crystal, space group, case, method, remark, substitution energy [eV]
Bi3AsS6, Cmc2_1, "selenium-on-sulfur substitution (next to 1 As and 3 Bi), 1 in 24", DFT (r2SCAN), -, -0.07
AuScOSe, P2_1, "cadmium-on-gold substitution (6-fold site), 1 in 8", DFT-PBEsol, doubtful, -0.55
4Hb-tantalum disulfide, -, "platinum-on-tantalum substitution (site 1 of 2), 1 in 12", rVV10, -, 2.79
WTaGe, P31m, "vanadium-on-tantalum substitution, 1 in 9", DFT (r2SCAN), -, 0.55
bismuth tetratitanate (Bi2Ti4O11), P-1, "selenium-on-oxygen substitution (site 5 of 6), 1 in 22", DFT-PBEsol, -, 5.06
US2O9, P-1, "phosphorus-on-oxygen substitution (site 1 of 9), 1 in 18", DFT (r2SCAN), -, 5.21
Bi2OS2, Ibam, "antimony-on-bismuth substitution, 1 in 12", DFT-PBEsol, -, 0.18
Hg3AsS4Br, P6_3mc, "thallium-on-mercury substitution, 1 in 12", vdW-DF-C09, doubtful: it includes the strain energy of another functional's geometry, 0.57
A15 PtNb3, -, "rhodium-on-platinum substitution, 1 in 8", DFT (r2SCAN), -, 0.54
Cu2In3, P-3m1, "Zn substituting for In (11-fold site), 1 in 18", PET-OMat-S (machine-learned potential), -, -0.06
BiSn2Ba5, Fmmm, "lead-on-bismuth substitution, 1 in 4", DFT (r2SCAN), -, 0.93
AlAuTi, I4mm, "indium-on-aluminum substitution, 1 in 9", hybrid DFT (HSE06), -, 0.82
In6Se3S5, R3m, "aluminum-on-indium substitution (next to 4 S), 1 in 12", DFT (r2SCAN), -, -0.92
Si3CGe2, C222_1, "tin-on-carbon substitution, 1 in 4", PET-OMAD-S (machine-learned potential), -, 1.17
Ta4Hf3C7, Cm, "boron-on-carbon substitution (site 6 of 7), 1 in 21", DFT (r2SCAN), -, 0.62
thortveitite-type scandium pyrogermanate, -, "silicon-on-germanium substitution, 1 in 6", DFT (r2SCAN), -, -3.66
Zr3GeSi, C2/m, "antimony-on-silicon substitution, 1 in 6", DFT (LDA), doubtful: it includes the strain energy of another functional's geometry, 0.85
InPd3, Pmmn, "magnesium-on-indium substitution, 1 in 8", hybrid DFT (HSE06), -, 0.08
Sn3GaMg4Ba2, C222, "cadmium-on-magnesium substitution (site 2 of 3), 1 in 12", GAM, doubtful: it includes the strain energy of another functional's geometry, -0.03
InGa4Te7, Pmn21, "Si substituting for Ga (site 2 of 2), 1 in 8", vdW-DF3-opt2, doubtful: it includes the strain energy of another functional's geometry, 0.40
β-indium monoselenide, -, "zinc-on-selenium substitution, 1 in 16", rVV10, doubtful, 2.25
Pt4RuLa7, Cm, "nickel-on-platinum substitution (site 4 of 4), 1 in 12", MACE-MPA-0 (machine-learned potential), -, 1.84
SnHgBaS4, Ama2, "lead-on-barium substitution, 1 in 4", OFR2, doubtful: it includes the strain energy of another functional's geometry, 4.00
Hf2PdCu2, P4/mbm, "Cd substituting for Pd, 1 in 6", PET-OMat-S (machine-learned potential), -, 0.97
niobium diselenide (NbSe2), P6_3/mmc, "palladium-on-niobium substitution (site 2 of 2), 1 in 16", rVV10, -, 1.87
Rh5PtAl6, C2/m, "Ge substituting for Al (next to 6 Al, 2 Pt and 6 Rh), 1 in 18", BEEF-vdW, -, 1.82
Ba4PI5, P-1, "selenium-on-iodine substitution (site 3 of 3), 1 in 15", DFT (r2SCAN), -, 1.19
Ag2VAsO6, P-1, "P substituting for As, 1 in 4", GAM, doubtful: it includes the strain energy of another functional's geometry, -3.53
IrGe4, P3_121, "chromium-on-germanium substitution (site 1 of 3), 1 in 24", MACE-MPA-0 (machine-learned potential), -, 0.60
Sn3Ag7Pd5Sb, Pm, "lead-on-silver substitution (site 6 of 7), 1 in 14", MACE-MPA-0 (machine-learned potential), -, 0.64
TiV2Si6, C222, "Fe substituting for V, 1 in 8", MS-B86bl, doubtful: it includes the strain energy of another functional's geometry, 1.22
Mo3WSe6Te2, Pmm2, "antimony-on-tellurium substitution, 1 in 4", PET-OMat-S+D3(BJ) (machine-learned potential), -, 0.86